Calculated properties

Cd2ZrTiO4S2 (I4mm)
functional: DFT (LDA)
orientationally averaged effective hole mass (harmonic average): 1.025 m_e

CoHg3O4 (Cm)
functional: DFT-PBEsol
E_form: -0.4 eV atom⁻¹

SiSn (R-3m)
functional: DFT-PBE
density of states within about 0.2 eV of the Fermi energy: 0.233 states/eV per atom

LaScSi2O7 (C2), at 12 GPa
functional: SevenNet-0 (machine-learned potential)
volume: 12 Å³/atom